Formula; Space group; Case; Functional; Remark; Result
molybdenum trioxide-II; -; Pd incorporated on the Mo sublattice (Pd_Mo), 1/8 substitution; MVS; -; "net spin moment of the cell 2 μB; largest spin moment on one atom 0.804 μB"
AuNa3O2; P42/mnm; Mn incorporated on the Au sublattice (Mn_Au), 1/8 substitution; r²SCAN+rVV10; -; "net spin moment of the cell 4 μB; largest spin moment on one atom 3.471 μB"
AlO4VZn; Imma; Mn incorporated on the vanadium sublattice (Mn_V), 1/4 substitution; HSEsol; -; "net spin moment of the cell 10 μB; largest spin moment on one atom 3.522 μB"
Rb2LiInF6; Fm-3m; neutral Rb vacancy, 40-atom cell; WC; doubtful: the moment doesn't fit the electron count, so bands are partly filled on this k-mesh; "net spin moment of the cell 0.865 μB; largest spin moment on one atom 0.029 μB"
BaAl2S2Se2; Cccm; neutral Li interstitial, 42-atom cell; PBEsol+D3(BJ); -; "net spin moment of the cell 1 μB; largest spin moment on one atom 0.050 μB"
Ag2Li2S4Ti; I-42m; Sb incorporated on the Ti sublattice (Sb_Ti), 1/4 substitution; vdW-DF-C09; -; "net spin moment of the cell 1 μB; largest spin moment on one atom 0.169 μB"
As2AuCuK4; C2/m; Hg incorporated on the Au sublattice (Hg_Au), 1/4 substitution; r²SCAN+D3(BJ); doubtful: the moment doesn't fit the electron count, so bands are partly filled on this k-mesh; "net spin moment of the cell 0.750 μB; largest spin moment on one atom 0.072 μB"
Al2Ga5InN8; C222; neutral vacancy on the Ga sublattice (V_Ga) (site 2 of 3), 32-atom supercell; r²SCAN+rVV10; -; "net spin moment of the cell 3 μB; largest spin moment on one atom 0.599 μB"
AlN4ScY2; I-4; Ge incorporated on the Al sublattice (Ge_Al), 1/4 substitution; PBEsol; doubtful: the moment doesn't fit the electron count, so bands are partly filled on this k-mesh; "net spin moment of the cell 0.676 μB; largest spin moment on one atom 0.028 μB"
Mo2S3Se; P-6m2; Br substituting for S (site 3 of 3), 1 in 18; r²SCAN+D3(BJ); -; "net spin moment of the cell 0.998 μB; largest spin moment on one atom 0.212 μB"
Al3GaN4; P-1; neutral vacancy on the Al sublattice (V_Al) (site 2 of 3), 32-atom supercell; MS0; -; "net spin moment of the cell 3 μB; largest spin moment on one atom 0.368 μB"
AlIn2P3; Pm; neutral P interstitial (P_i), 24-atom supercell; rVV10; doubtful; "net spin moment of the cell 0.107 μB; largest spin moment on one atom 0.025 μB"
AlFO4Sr3; I4/mcm; La incorporated on the Sr sublattice (La_Sr) (10-fold site), 1/12 substitution; HSE06; doubtful; "net spin moment of the cell 0.500 μB; largest spin moment on one atom 0.186 μB"
barium oxide (BaO); P42/mnm; Y incorporated on the Ba sublattice (Y_Ba), 1/16 substitution; DD-RSH-CAM; doubtful; net spin moment of the cell 1 μB
O4VZr; C2/m; neutral vacancy on the Zr sublattice (v_Zr), 36-atom supercell; r²SCAN+rVV10; -; "net spin moment of the cell 2 μB; largest spin moment on one atom 0.753 μB"
BaMoO3; R-3m; neutral vacancy on the Mo sublattice (V_Mo) (site 1 of 2), 30-atom supercell; HSE06; doubtful; net spin moment of the cell 4 μB
ClGdO3Se; Pnma; P incorporated on the O sublattice (P_O) (2-fold site), 1/12 substitution; PBEsol; -; "net spin moment of the cell 29 μB; largest spin moment on one atom 6.857 μB"
Ru3Si2Ta2; R3m; Ni incorporated on the Ru sublattice (Ni_Ru) (site 1 of 3), 1/12 substitution; BLYP; doubtful: the moment doesn't fit the electron count, so bands are partly filled on this k-mesh; "net spin moment of the cell 1.038 μB; largest spin moment on one atom 0.222 μB"
chalcopyrite MgSiAs2; I-42d; Re substituting for Mg, 1 in 16; RS-DDH; -; "net spin moment of the cell 1 μB; largest spin moment on one atom 0.529 μB"
potassium pentavanadate (K3V5O14); P31m; Sn incorporated on the vanadium sublattice (Sn_V) (4-fold site), 1/10 substitution; r2SCAN; -; "net spin moment of the cell 1 μB; largest spin moment on one atom 0.190 μB"
Cs2O13V5; I4mm; neutral Ne at an interstitial site (Ne_i), 40-atom supercell; r2SCAN; -; "net spin moment of the cell 2 μB; largest spin moment on one atom 0.604 μB"
zirconium triselenide (ZrSe3); P21/m; Cr incorporated on the Se sublattice (Cr_Se) (site 1 of 3), 1/24 substitution; LDA; doubtful: the moment doesn't fit the electron count, so bands are partly filled on this k-mesh; "net spin moment of the cell 4.499 μB; largest spin moment on one atom 3.713 μB"
CuAlSnSe4; I-4; Br substituting for Se, 1 in 20; r2SCAN; -; "net spin moment of the cell 1 μB; largest spin moment on one atom 0.185 μB"
Se5Ti; Cmcm; Bi incorporated on the Se sublattice (Bi_Se) (3-fold site), with 3.33% bismuth; HSE06+D3(BJ); doubtful; "net spin moment of the cell 0.000 μB; largest spin moment on one atom 0.008 μB"